A configurationally random alloy of Y0.233Ba0.767Si [Cmcm] was studied in r2SCAN meta-GGA, where its heat of formation equals -0.52 eV atom⁻¹. Ti3ZrBa4O12 [R-3m] was studied in r2SCAN meta-GGA, where its heat of formation equals -3.43 eV atom⁻¹.